{"formula": "Ge(100)-p(2×2) + 1.6 HCl/nm², adsorbed on the bare buckled-dimer surface", "case": "simulation cell with a 1.28 nm² cross-section parallel to the surface", "xc": "r2SCAN+rVV10", "remark": "from a provisional projection", "mean ICOHP of the intact back bonds to Ge before the modification (surface Ge bonded to 1 Cl of the added atoms) [eV]": -4.59, "mean ICOHP of the intact back bonds to Ge after the modification (surface Ge bonded to 1 Cl of the added atoms) [eV]": -5.00}